With r²SCAN with spin-orbit coupling, ΔSCF, we obtain for triclinic Ba2Sc2(B2O5)(BO3)2 (P-1, No. 2) (ion: Pb2+) a Pb²⁺ Stokes shift of 1.55 eV.